crystal, space group, method, remark, elastic constant (C11) [GPa], elastic constant (C12) [GPa], elastic constant (C13) [GPa], elastic constant (C33) [GPa], elastic constant (C44) [GPa], elastic constant (C66) [GPa]
TaVSi, P4/nmm, r2SCAN, elastically unstable, 255, 260, 122, 438, 128, 209